First-principles data

Task: estimate the hybrid DFT (HSE06) result for a Zn<sub>Ga</sub>-Mn<sub>Ga</sub> pair in gallium nitride (GaN) (charge +1, spin 1, about Cs symmetry, nucleus: Ga with 4 N at 1.93 to 2.02 Å, 3.2 Å from the atom with the most spin, mean of 2 alike) (remark: the isotropic part lacks core polarization).
Answer: isotropic ⁶⁹Ga hyperfine coupling a 26.2 MHz and axial ⁶⁹Ga hyperfine coupling b (A∥ = a + 2b) 1.84 MHz

Task: estimate the PBEsol on HSE06 geometries result for F on O's site next to Mg on Ga's site in β-Ga2O3 in C2/m (charge +1, spin 1/2, on the O site with 3 Ga at a mean 1.91 Å and the Ga site with 6 O at a mean 2.00 Å, about C1 symmetry, nucleus: Ga with 6 O at 1.93 to 2.11 Å, 2.11 Å from the atom with the most spin) (remark: the isotropic part lacks core polarization).
Answer: isotropic ⁶⁹Ga hyperfine coupling a -39.8 MHz and axial ⁶⁹Ga hyperfine coupling b (A∥ = a + 2b) -0.45 MHz